CuBS$_{2}$ (#4) was studied in HSE, where its formation enthalpy equals -0.37 eV per atom. Cs$_{2}$OsCl$_{2}$Br$_{4}$ (#139) was studied in GGA-PBEsol, where its formation enthalpy equals -1.15 eV per atom. Within MACE-MPA-0 (machine-learned potential), SnCd$_{2}$S$_{2}$Se (#107) is found to have a formation enthalpy of -0.46 eV per atom. HfW$_{4}$Si$_{3}$C$_{8}$ (#156) was studied in vdW-DF3-opt1 (remark: doubtful: it includes the strain energy of another functional's geometry), where its formation enthalpy equals 0.27 eV per atom.